DFT results

Task: estimate the DFT-PBEsol result for Sc$_{3}$CoCu$_{2}$ (010) (Cmmm) (13.4 Å film).
Answer: magnetic moment per atom 0.03 μB/atom

Q: What does hybrid DFT (HSE06) give for Ti$_{8}$Si$_{2}$CN$_{3}$ (Cm)?
A: The computed energy band gap is 0.00 eV.

Q: What does HISS give for Rh$_{2}$NiAl$_{3}$ (101) (P4/mmm) (11.2 Å film)?
A: The average DOS within approximately ±0.2 eV of the Fermi level is 0.290 states/eV per atom.

Q: What does HISS give for a (001) film of La2SnO (about 9 Å thick (on the ordered crystal's own axes), with Lu for the outermost La) (remark: doubtful: this k-mesh is coarse for a metal)?
A: The WF is 3.82 eV.

Task: estimate the DFT (r2SCAN) result for Nb$_{8}$Au (I4/mmm).
Answer: volume 17.9 Å³ per atom

Task: estimate the DFT (r2SCAN) result for a substitutional oxygen impurity at the nitrogen site (site 5 of 5) in HfZr$_{3}$NbN$_{5}$ (Cm) (1 in 15).
Answer: average DOS within approximately ±0.4 eV of the Fermi level 0.315 states/eV per atom

Task: estimate the hybrid DFT (HSE06) result for a neutral vacant lithium site (site 1 of 3) in Li$_{3}$LaAt$_{6}$ (C2) (30-atom cell, from the pure elements) (remark: doubtful: it includes the strain energy of another functional's geometry).
Answer: formation energy E$_{f}$ 3.45 eV

Q: What does r2SCAN+D3(BJ) give for Cu$_{2}$CdGeSTe$_{3}$ (Cm)?
A: The volume is 25.7 Å³ per atom.